compound & symmetry & system & functional & remark & result \\
\hline
Zr in place of Hf at the 180° domain wall on (010) in polar orthorhombic (Pca21) HfO2 & - & with the tetragonal pattern reversed and the polar layers in register, which is locally Pbca, charge 0, defect at (0, 0, 0) of the non-polar parent's cell, one defect per 53 Å² of wall, wall moving with oxygen staying in its cation tetrahedron & r²SCAN+rVV10 & not checked against measurements & domain-wall step barrier through the defect, easier direction 2.111 eV; energy barrier for the domain wall to step through the defect in the harder direction 2.117 eV; overall DW propagation barrier across the defect site (easier direction) 2.125 eV; overall migration barrier of the domain wall past the defect in the harder direction 2.126 eV; total barrier to moving the same area of domain wall with no defect present 2.124 eV \\
β-Ga2O3 & C2/m & Be on Ga's site, tetrahedral Ga site, charge -1, no free-carrier scattering, 1e20 defects/cm³ & HSE06 (partly with r²SCAN force constants) + T-matrix and Boltzmann transport & the same calculation in r2SCAN missed its lab check on dopants that give free carriers; the defect's scattering is probably a little low; the change in the bonds probably reaches beyond the atoms calculated & average rate of phonon scattering by defects at 1.5 THz 0.62 ns⁻¹; average rate of phonon scattering by defects at 2 THz 2.7 ns⁻¹; average rate of phonon scattering by defects at 3 THz 9.3 ns⁻¹; average rate of phonon scattering by defects at 4 THz 48 ns⁻¹; average rate of phonon scattering by defects at 6 THz 70 ns⁻¹ \\
bare Al(111) & - & Si atom (in ClH2Si; bonded to 2 H and Cl, and to Al of the surface) of reacted SiH2Cl2 (split into ClH2Si (on Al) and Cl (on Al)), coverage 0.91 per nm² & PBEsol ΔSCF on r²SCAN+rVV10 geometries & its lab check passed, but had no case like this; other products may be lower & Si 2p3/2 core-level binding energy (CLBE, Fermi-level reference, aligned to one measured peak) 100.36 eV \\
amorphous phase of InGaZnO₄ (3 K/ps quench) & - & Zn atom (bonded to 4 O; 3.51 Å from the defect) at an O vacancy holding one H (charge +1; as H on metal; the missing O was bonded to 1 Ga and 3 Zn; nearest metals Ga at 1.8 Å, Zn at 1.9 Å, Zn at 2.9 Å, Zn at 3.1 Å and Ga at 3.3 Å) & r2SCAN & not checked against measurements; a learned potential made the glass; includes a lasting rearrangement of the glass; without the cell's charged background, about 0.2 eV higher per unit of positive charge; with the core hole its sign may differ & initial-state ΔBE(Zn 1s) vs. the Zn mean in the defect-free film -0.06 eV; initial-state Zn 1s core-level binding energy shift relative to the same atom in the defect-free structure -0.02 eV \\